{"formula": "monoclinic Al3GaSe8Sr2", "sg": "Pm, #6", "case": "at the lattice parameters of Ba2Al3GaSe8", "xc": "N12", "me* [m_0]": 0.23}
{"formula": "trigonal Be7MgS5Se3", "sg": "P3m1, #156", "xc": "hybrid DFT (HSE06)", "me* [m_0]": 0.50}
{"formula": "triclinic CH8N4O4Te", "sg": "P-1, #2", "case": "biaxial ε∥ = -2%, (100) plane", "xc": "rVV10", "me* [m_0]": 0.98}
{"formula": "RbYO2", "sg": "R-3m", "case": "+2.25% shear strain between [11-20] and [1-100]", "xc": "DFT (LDA)", "remark": "doubtful", "hole effective mass (harmonic mean over directions) [m_0]": 1.007}
{"formula": "orthorhombic InN4ScY2", "sg": "Fmmm, #69", "xc": "hybrid DFT (HSE06)", "ρ_calc [g/cm3]": 6.174, "⟨dNN⟩ [Å]": 2.325, "lattice parameter a [Å]": 6.708, "cell parameter along the b axis [Å]": 9.519, "c [Å]": 13.26}
{"formula": "trigonal MoSe3Te3W2", "sg": "P3m1, #156", "case": "at p = 3 GPa", "xc": "rev-vdW-DF2", "atomic volume [Å3/atom]": 21.7}
{"formula": "triclinic Ba4Br2ClIN4Si2", "sg": "P1, #1", "xc": "MACE-MPA-0 (machine-learned potential)", "remark": "without LO-TO splitting", "top zone-centre optical mode [cm-1]": 1142}
{"formula": "trigonal Al5As4GaSb2", "sg": "P3m1, #156", "xc": "DFT (r2SCAN)", "remark": "doubtful: the gap is so narrow that the bands may be inverted", "hole effective mass (harmonic mean over directions) [m_0]": 0.259}